DFT results

Task: estimate the LAK on r²SCAN geometries result for the O atom (of those within 4 Å) whose 1s level changes most at an O vacancy (charge 0) in a-InGaZnO (In:Ga:Zn = 2:1:1) (remark: such values missed their lab check; a learned potential made the glass; some sites may ionize in a larger cell; some sites include a lasting rearrangement of the glass).
Answer: size of the quadrupole coupling C_Q of ¹⁷O (mean over 33 sites) 3.01 MHz, size of the quadrupole coupling C_Q of ¹⁷O (lowest of 33 sites) 1.63 MHz, size of the quadrupole coupling C_Q of ¹⁷O (highest of 33 sites) 5.51 MHz, scatter (1σ) of the size of the quadrupole coupling C_Q of ¹⁷O (over 33 sites) 1.09 MHz and size of the quadrupole coupling C_Q of ¹⁷O (mean over the 6 sites where it's bonded to 2 In, 1 Ga and 1 Zn) 2.74 MHz